Computed values

pristine tantalum (110) substrate, surface Ta atom (bonded to 10 Ta, and to Si of the adsorbate; level with the adsorbate-free surface's top heavy atom) beside reacted SiMe3Cl (split into C3H9Si (on Ta) and Cl (on Ta)), coverage 0.81 per nm² | r²SCAN+rVV10 (remark: other products may be lower) | shortest bond length Ta-Ta: 2.77 Å | longest bond length Ta-Ta: 3.30 Å | bond length Ta-Si (to the adsorbate): 2.74 Å